First-principles data

Ga2O3 in the amorphous state, Ga atom (with a share of the trapped electrons; neighbours O at 1.84, 1.94 and 1.95 Å; nearest metal Ga at 2.49 Å; 1.6 Å from the defect) at an O vacancy (charge 0; the missing O was bonded to 3 Ga; nearest metals Ga at 1.6 Å, Ga at 1.6 Å, Ga at 1.9 Å, Ga at 3.4 Å and Ga at 3.5 Å) | r²SCAN (remark: a learned potential made the glass) | increase in s-electron count within the atomic sphere relative to the same atom without the defect: 0.09
amorphous indium zinc oxide with an atomic In:Zn ratio of 1:3, In atom (with a share of the trapped electrons; neighbours O at 2.20, 2.21, 2.32 and 2.32 Å; nearest metal Zn at 2.87 Å; 1.9 Å from the defect) at an O vacancy (charge 0; the missing O was bonded to 1 In and 3 Zn; nearest metals Zn at 1.7 Å, In at 1.9 Å, Zn at 1.9 Å, Zn at 2.2 Å and Zn at 3.0 Å) | r²SCAN (remark: a learned potential made the glass; it may ionize in a larger cell) | increase in s-electron count within the atomic sphere relative to the same atom without the defect: 0.13
a-InGaZnO4 (cooling rate 270 K/ps), Ga atom (with a share of the trapped electrons; neighbours O at 1.87, 1.89 and 1.96 Å; nearest metal In at 2.71 Å; 1.67 Å from the defect) at an O vacancy (charge 0; the missing O was bonded to 1 In and 2 Ga; nearest metals Ga at 1.7 Å, In at 2.0 Å, Ga at 2.1 Å, Ga at 3.0 Å and Zn at 3.3 Å) | r²SCAN (remark: a learned potential made the glass) | increase in s-electron count within the atomic sphere relative to the same atom without the defect: 0.08
non-crystalline In–Ga–Zn oxide with [In]:[Ga]:[Zn] = 2:1:1, In atom (with a share of the trapped electrons; neighbours O at 2.13, 2.16, 2.17 and 2.39 Å; nearest metal Zn at 2.88 Å; 1.91 Å from the defect) at an O vacancy (charge 0; the missing O was bonded to 2 In and 2 Zn; nearest metals Zn at 1.6 Å, In at 1.9 Å, In at 2.2 Å, Zn at 2.4 Å and In at 3.5 Å) | r²SCAN (remark: a learned potential made the glass) | increase in s-electron count within the atomic sphere relative to the same atom without the defect: 0.11
non-crystalline In–Ga–Zn oxide with [In]:[Ga]:[Zn] = 4:2:3, In atom (with a share of the trapped electrons; neighbours O at 2.07, 2.21, 2.31 and 2.37 Å; nearest metal In at 2.75 Å; 5.71 Å from the defect) at interstitial H (charge -1; as a hydroxyl; nearest metals In at 2.6 Å, In at 2.7 Å, In at 3.0 Å, Zn at 3.0 Å and In at 3.2 Å) | r²SCAN (remark: a learned potential made the glass; metals trap two of the electrons, and in HSE06 such forms are almost never as stable as charge +1) | increase in s-electron count within the atomic sphere relative to the same atom without the defect: 0.18
non-crystalline In–Ga–Zn oxide with [In]:[Ga]:[Zn] = 5:1:6, Zn atom (with a share of the trapped electrons; neighbours O at 1.93, 2.00 and 2.07 Å; nearest metal In at 2.54 Å; 1.54 Å from the defect) at an O vacancy (charge 0; the missing O was bonded to 1 In and 3 Zn; nearest metals In at 1.5 Å, Zn at 1.5 Å, Zn at 2.4 Å, Zn at 2.9 Å and In at 3.5 Å) | r²SCAN (remark: a learned potential made the glass; it may ionize in a larger cell) | increase in s-electron count within the atomic sphere relative to the same atom without the defect: 0.09
amorphous In-Ga-Zn oxide (In:Ga:Zn = 4:1:1), In atom (with a share of the trapped electrons; neighbours O at 2.07, 2.10 and 2.19 Å; nearest metal In at 2.98 Å; 1.69 Å from the defect) at an O vacancy (charge 0; the missing O was bonded to 4 In; nearest metals In at 1.7 Å, In at 1.9 Å, In at 2.4 Å, In at 2.7 Å and In at 3.5 Å) | r²SCAN (remark: a learned potential made the glass) | increase in s-electron count within the atomic sphere relative to the same atom without the defect: 0.14
amorphous indium gallium oxide with an atomic In:Ga ratio of 3:1, In atom (with a share of the trapped electrons; neighbours O at 2.10, 2.24, 2.28, 2.31 and 2.35 Å; nearest metal Ga at 2.83 Å; 1.9 Å from the defect) at an O vacancy (charge 0; the missing O was bonded to 2 In and 2 Ga; nearest metals Ga at 1.8 Å, In at 1.9 Å, Ga at 2.2 Å, In at 2.7 Å and Ga at 3.3 Å) | r²SCAN (remark: a learned potential made the glass; it may ionize in a larger cell) | increase in s-electron count within the atomic sphere relative to the same atom without the defect: 0.09
amorphous In-Ga-Zn oxide (In:Ga:Zn = 3:1:2), In atom (with a share of the trapped electrons; neighbours O at 2.23, 2.34, 2.36 and 2.60 Å; nearest metal In at 3.09 Å; 1.5 Å from the defect) at an O vacancy holding one H (charge -1; as H on metal; the missing O was bonded to 3 In; nearest metals In at 1.5 Å, In at 2.2 Å, Ga at 2.5 Å, In at 2.7 Å and In at 3.5 Å) | r²SCAN (remark: a learned potential made the glass; it may ionize in a larger cell; metals trap two of the electrons, and in HSE06 such forms are almost never as stable as charge +1; includes a lasting rearrangement of the glass) | increase in s-electron count within the atomic sphere relative to the same atom without the defect: 0.23
non-crystalline In–Ga–Zn oxide with [In]:[Ga]:[Zn] = 3:1:1, In atom (with a share of the trapped electrons; neighbours O at 2.16, 2.17, 2.23 and 2.28 Å; nearest metal In at 2.88 Å; 1.66 Å from the defect) at an O vacancy (charge 0; the missing O was bonded to 3 In; nearest metals In at 1.7 Å, In at 1.8 Å, In at 2.2 Å, In at 3.2 Å and Ga at 3.6 Å) | r²SCAN (remark: a learned potential made the glass) | increase in s-electron count within the atomic sphere relative to the same atom without the defect: 0.12
amorphous In-Ga-Zn oxide (In:Ga:Zn = 1:1:2), In atom (with a share of the trapped electrons; neighbours O at 2.08, 2.31, 2.38 and 2.38 Å; nearest metal Zn at 2.53 Å; 2.63 Å from the defect) at an O vacancy (charge 0; the missing O was bonded to 2 In and 2 Zn; nearest metals Zn at 1.7 Å, In at 2.2 Å, In at 2.6 Å, Zn at 3.0 Å and Ga at 3.1 Å) | r²SCAN (remark: a learned potential made the glass) | increase in s-electron count within the atomic sphere relative to the same atom without the defect: 0.20
non-crystalline In–Ga–Zn oxide with [In]:[Ga]:[Zn] = 1:3:2, In atom (with a share of the trapped electrons; neighbours O at 2.07, 2.11, 2.14 and 2.50 Å; nearest metal Ga at 2.78 Å; 1.57 Å from the defect) at an O vacancy (charge 0; the missing O was bonded to 2 In and 1 Ga; nearest metals In at 1.6 Å, Ga at 1.9 Å, In at 2.0 Å, Ga at 3.2 Å and Ga at 3.2 Å) | r²SCAN (remark: a learned potential made the glass) | increase in s-electron count within the atomic sphere relative to the same atom without the defect: 0.09
amorphous In-Ga oxide (In:Ga = 1:1), In atom (with a share of the trapped electrons; neighbours O at 2.11 and 2.18 Å; nearest metal In at 2.83 Å; 1.76 Å from the defect) at an O vacancy holding one H (charge -1; as H on metal; the missing O was bonded to 2 In and 1 Ga; nearest metals In at 1.8 Å, In at 2.1 Å, Ga at 2.1 Å, In at 3.7 Å and Ga at 3.7 Å) | r²SCAN (remark: a learned potential made the glass; metals trap two of the electrons, and in HSE06 such forms are almost never as stable as charge +1) | increase in s-electron count within the atomic sphere relative to the same atom without the defect: 0.32
non-crystalline In–Ga–Zn oxide with [In]:[Ga]:[Zn] = 2:2:1, In atom (with a share of the trapped electrons; neighbours O at 2.16, 2.17, 2.26 and 2.27 Å; nearest metal In at 2.79 Å; 3.98 Å from the defect) at interstitial H (charge -1; as a hydroxyl; nearest metals Zn at 2.4 Å, Zn at 2.5 Å, In at 2.8 Å, In at 2.9 Å and In at 2.9 Å) | r²SCAN (remark: a learned potential made the glass; metals trap two of the electrons, and in HSE06 such forms are almost never as stable as charge +1; includes a lasting rearrangement of the glass) | increase in s-electron count within the atomic sphere relative to the same atom without the defect: 0.16
non-crystalline In–Ga–Zn oxide with [In]:[Ga]:[Zn] = 2:3:1, Ga atom (with a share of the trapped electrons; neighbours O at 1.95, 1.98 and 2.02 Å; nearest metal In at 2.84 Å; 4.28 Å from the defect) at an O vacancy holding one H (charge -1; as H on metal; the missing O was bonded to 1 In and 2 Ga; nearest metals Ga at 1.6 Å, Ga at 2.2 Å, In at 2.5 Å, Ga at 2.7 Å and Ga at 3.5 Å) | r²SCAN (remark: a learned potential made the glass; it may ionize in a larger cell; metals trap two of the electrons, and in HSE06 such forms are almost never as stable as charge +1) | increase in s-electron count within the atomic sphere relative to the same atom without the defect: 0.17
non-crystalline In–Ga–Zn oxide with [In]:[Ga]:[Zn] = 1:4:1, Ga atom (with a share of the trapped electrons; neighbours O at 1.84, 1.85 and 1.97 Å; nearest metal Ga at 2.46 Å; 1.34 Å from the defect) at an O vacancy (charge 0; the missing O was bonded to 1 In and 2 Ga; nearest metals Ga at 1.3 Å, Ga at 1.6 Å, In at 2.2 Å, In at 3.4 Å and Ga at 3.4 Å) | r²SCAN (remark: a learned potential made the glass) | increase in s-electron count within the atomic sphere relative to the same atom without the defect: 0.09
non-crystalline In–Ga–Zn oxide with [In]:[Ga]:[Zn] = 10:1:1, In atom (with a share of the trapped electrons; neighbours O at 2.10, 2.12, 2.20, 2.30 and 2.39 Å; nearest metal In at 3.15 Å; 2.09 Å from the defect) at an O vacancy (charge 0; the missing O was bonded to 3 In; nearest metals In at 1.7 Å, In at 2.1 Å, In at 2.1 Å, In at 3.1 Å and In at 3.6 Å) | r²SCAN (remark: a learned potential made the glass) | increase in s-electron count within the atomic sphere relative to the same atom without the defect: 0.05
non-crystalline In–Ga–Zn oxide with [In]:[Ga]:[Zn] = 5:1:3, In atom (with a share of the trapped electrons; neighbours O at 2.20, 2.21, 2.23 and 2.23 Å; nearest metal In at 2.99 Å; 1.8 Å from the defect) at an O vacancy (charge 0; the missing O was bonded to 4 In; nearest metals In at 1.8 Å, In at 2.2 Å, In at 2.3 Å, In at 2.5 Å and In at 3.7 Å) | r²SCAN (remark: a learned potential made the glass) | increase in s-electron count within the atomic sphere relative to the same atom without the defect: 0.15
In2O3 in the amorphous state, In atom (with a share of the trapped electrons; neighbours O at 2.11, 2.11, 2.17 and 2.22 Å; nearest metal In at 3.11 Å; 1.99 Å from the defect) at an O vacancy (charge 0; the missing O was bonded to 4 In; nearest metals In at 2.0 Å, In at 2.0 Å, In at 2.4 Å, In at 2.7 Å and In at 4.0 Å) | r²SCAN (remark: a learned potential made the glass; it may ionize in a larger cell) | increase in s-electron count within the atomic sphere relative to the same atom without the defect: 0.08
amorphous indium gallium oxide with an atomic In:Ga ratio of 2:1, In atom (with a share of the trapped electrons; neighbours O at 2.09, 2.25, 2.35, 2.40, 2.42 and 2.46 Å; nearest metal In at 2.90 Å; 6.41 Å from the defect) at interstitial H (charge -1; as a hydroxyl; nearest metals Ga at 2.3 Å, In at 2.6 Å, Ga at 2.7 Å, In at 3.0 Å and Ga at 3.5 Å) | r²SCAN (remark: a learned potential made the glass; it may ionize in a larger cell; metals trap two of the electrons, and in HSE06 such forms are almost never as stable as charge +1; includes a lasting rearrangement of the glass) | increase in s-electron count within the atomic sphere relative to the same atom without the defect: 0.07
amorphous indium gallium oxide with an atomic In:Ga ratio of 1:5, Ga atom (with a share of the trapped electrons; neighbours O at 1.90, 1.90 and 1.92 Å; nearest metal Ga at 2.56 Å; 1.35 Å from the defect) at an O vacancy (charge 0; the missing O was bonded to 4 Ga; nearest metals Ga at 1.3 Å, Ga at 1.6 Å, Ga at 2.3 Å, Ga at 2.3 Å and Ga at 3.4 Å) | r²SCAN (remark: a learned potential made the glass) | increase in s-electron count within the atomic sphere relative to the same atom without the defect: 0.15
amorphous In-Ga-Zn oxide (In:Ga:Zn = 1:1:4), Zn atom (with a share of the trapped electrons; neighbours O at 2.00, 2.01 and 2.03 Å; nearest metal Zn at 2.58 Å; 3.85 Å from the defect) at interstitial H (charge -1; as a hydroxyl; nearest metals Zn at 2.5 Å, In at 2.5 Å, Zn at 2.6 Å, Zn at 2.6 Å and In at 2.7 Å) | r²SCAN (remark: a learned potential made the glass; it may ionize in a larger cell; metals trap two of the electrons, and in HSE06 such forms are almost never as stable as charge +1; includes a lasting rearrangement of the glass) | increase in s-electron count within the atomic sphere relative to the same atom without the defect: 0.08
non-crystalline In–Ga–Zn oxide with [In]:[Ga]:[Zn] = 2:1:3, In atom (with a share of the trapped electrons; neighbours O at 2.02, 2.23, 2.50 and 2.57 Å; H at 2.39 Å; nearest metal Zn at 2.46 Å; 1.86 Å from the defect) at an O vacancy holding one H (charge -1; as H on metal; the missing O was bonded to 1 In, 1 Ga and 2 Zn; nearest metals In at 1.9 Å, Ga at 1.9 Å, Zn at 2.4 Å, Zn at 2.4 Å and Zn at 3.4 Å) | r²SCAN (remark: a learned potential made the glass; it may ionize in a larger cell; metals trap two of the electrons, and in HSE06 such forms are almost never as stable as charge +1) | increase in s-electron count within the atomic sphere relative to the same atom without the defect: 0.23
amorphous indium zinc oxide with an atomic In:Zn ratio of 1:1, In atom (with a share of the trapped electrons; neighbours O at 2.08, 2.15, 2.26 and 2.31 Å; nearest metal In at 2.87 Å; 2.76 Å from the defect) at interstitial H (charge -1; as a hydroxyl; nearest metals Zn at 2.5 Å, Zn at 2.6 Å, Zn at 2.7 Å, In at 2.8 Å and Zn at 3.0 Å) | r²SCAN (remark: a learned potential made the glass; it may ionize in a larger cell; metals trap two of the electrons, and in HSE06 such forms are almost never as stable as charge +1; includes a lasting rearrangement of the glass) | increase in s-electron count within the atomic sphere relative to the same atom without the defect: 0.13